compound  symmetry  case  functional  result
In8SbAs7  F-43m  Mn replacing In  the study of a defect in HSE06 (with r²SCAN+rVV10's lattice and size correction)  acceptor transition level of the defect above the valence band maximum (HSE06) 0.16 eV; HSE06-calculated depth ΔE of the deepest defect level from the closer of E_c and E_v 0.09 eV
Be2GeSiN4  I-4  native Si interstitial  the study of a defect in HSE06 (with r²SCAN's lattice and size correction)  acceptor transition level of the defect above the valence band maximum (HSE06) 4.59 eV
LaScSe3  Pnma  V on Sc's site  the study of a defect in HSE06 (with r²SCAN's lattice and size correction)  acceptor transition level of the defect above the valence band maximum (HSE06) 0.40 eV; HSE06-calculated depth ΔE of the deepest defect level from the closer of E_c and E_v 0.17 eV